At the r2SCAN level, Cl substituting for Ni at the Σ3 (112)[1-10] symmetric tilt grain boundary in CsCl-type NiAl (substituting for Ni 2.4 Å from the boundary plane, one solute atom per 0.80 nm²) (remark: not checked against measurements) shows a segregation energy relative to a substitutional site in bulk NiAl (negative = favorable segregation) of 0.16 eV.